Computed values

compound, space group, system, functional, remark, result
MgFe3O5, Cmcm, -, GGA-PBEsol, not the ground state, DOS near E_F (about ±0.4 eV) 0.614 states/eV per atom; spin polarization near E_F -79.08 %; largest atomic spin magnetic moment 3.654 μ_B
LiRuO3, Pnma, -, GGA-PBEsol, -, DOS near E_F (about ±0.4 eV) 0.649 states/eV per atom
Ba2LaZrO6, C2/m, "neutral Ba vacancy, 30-atom cell", r²SCAN+SOC, "doubtful: the cells may differ in a second way, such as a distortion that only some of them made, so their differences needn't come from the stated change", DOS near E_F (about ±0.4 eV) 0.858 states/eV per atom
TaZn2Ga4, I4/mmm, "neutral Va_Ta defect, periodic cell with 28 atoms", r²SCAN, -, DOS near E_F (about ±0.4 eV) 0.206 states/eV per atom
HfAgZn, P4/nmm, -, optB88-vdW, -, DOS near E_F (about ±0.4 eV) 0.560 states/eV per atom
Ti4WIn3, P4/mmm, "neutral Va_W defect, periodic cell with 32 atoms", r²SCAN, -, DOS near E_F (about ±0.4 eV) 0.769 states/eV per atom
MgAg8Sn2, P-1, "neutral C_i defect, periodic cell with 33 atoms", DFT-LDA, -, DOS near E_F (about ±0.4 eV) 0.293 states/eV per atom
MoNiCuAl, P4mm, -, vdW-DF-cx, -, DOS near E_F (about ±0.4 eV) 0.552 states/eV per atom